Computed values

* IrPdTi2SiGe in No. 4, 2 + 2 superlattice: r2SCAN meta-GGA mean Ir–neighbor distance (4 nearest neighbors) 2.447 angstrom, mean Pd–neighbor distance (4 nearest neighbors) 2.455 angstrom